{"formula": "hydroxylated (-111) surface of monoclinic HfO2 with 2.3 terminal and 2.3 bridging OH groups per nm²", "case": "surface Hf atom (bonded to 6 O, and to Co of the adsorbate; 1.6 Å below the adsorbate-free surface's top heavy atom) beside intact adsorbed CoCp(CO)2, coverage = 0.76/nm2", "xc": "r2SCAN on r2SCAN+rVV10 geometries", "remark": "a bond of the surface opens; less sure, as electrons probably drifted into a level that the hole pulls down", "Bader charge of Hf (with the core hole, counting its charge) [e]": 2.60}